Crystal & Space group & Theory & Enthalpy of formation [eV per atom] \\
\hline
ordered Rb$_{0.5}$Li$_{0.5}$MgF$_{3}$ & P4/mmm & r²SCAN & -3.5 \\